DFT results

Within PBE0, Sn2Ge2STe2Se (#6) (remark: doubtful: it includes the strain energy of another functional's geometry) is found to have an energy of mixing from Sn2Ge2SSe3 and Sn2Ge2STe3 in the Pm structure of 15.47 meV/atom.